rhombohedral TlMoCl6 [R3]; r²SCAN+U+rVV10; magnetization M 0.0 μB/atom
trigonal Ag2BrCl [P3m1]; HSE06; formation energy from the elements -0.6 eV/atom
tetragonal Ca4Fe3CrO8 [P-42m]; r²SCAN; magnetization M 0.0 μB/atom
CsSnS2 [C2]; r²SCAN+rVV10 (remark: the crystal is unstable); ΔE_rxn for S(s) loss 0.68 eV per S atom